Within PBEsol, BaPtSn (P-6m2, no. 187) is found to have a density of 8.622 g/cm³, a mean distance to the nearest neighbour of 2.959 Å, a lattice constant a of 4.608 Å, a lattice constant c of 4.726 Å and a mean distance from the Sn site to its 3 nearest neighbours of 2.660 Å.
Within SCAN, K4ZnP2 (R-3m) (+1.5% shear strain between [0001] and [1-100]) is found to have an energy relative to the unstrained cell of 0.131 meV/atom and a shear stress of 0.074 GPa.
Within SevenNet-l3i5 (machine-learned potential), AsNbO8Sr4 (C2/m, no. 12) is found to have a bulk modulus of 94 GPa.
Within rVV10, PtS4Zr (C2/m, no. 12) (under uniaxial strain of +1.6% in the [001] direction) is found to have a lattice constant a of 12.86 Å, a lattice constant b of 3.648 Å, a lattice constant c of 6.125 Å, a density of 5.323 g/cm³, a mean distance to the nearest neighbour of 2.488 Å and a shortest distance from Zr to its first shell of neighbours of 2.577 Å.
Within PBE, Ag2Cl5Na3 (C2/m, no. 12) is found to have a volume of 22.6 Å³/atom.
GePd3 (Pm-3m, no. 221) was studied in WC, where its mean Fermi velocity equals 2.490 10⁵ m/s.
NbO5V (Cm, no. 8) (under biaxial strain of -3.6% in the (001) plane, other dimensions fixed) was studied in RPBE, where its calculated band gap equals 1.79 eV.
Within PET-MAD-S 1.6 (machine-learned potential), CdSeSnTe (P4/mmm, no. 123) (remark: without LO-TO splitting) is found to have a highest zone-center phonon of 108 cm-1.